We ran HSE06 on O vacancy near the amorphous HfO₂/amorphous Al₂O₃ interface (1.9 Å into the a-HfO₂ from interface 1) (remark: one site in one model; a metastable level; the glass itself may hold the carrier; the defect moves or rebonds away from this site; a lower structure may be missing; this method missed its lab check) and found that its transition level above valence band of amorphous HfO2 (+2/+1) is 5.55 eV.

We ran r2SCAN on O vacancy near the amorphous HfO₂/amorphous SiO₂ interface (0.3 Å into the a-HfO₂ from interface 1) (remark: one site in one model; the glass itself may hold the carrier; the same calculation in HSE06 missed its lab check) and found that its transition level above valence band of amorphous HfO2 (0/-1) is 4.07 eV and its transition level above valence band of amorphous HfO2 (-1/-2) is 4.19 eV.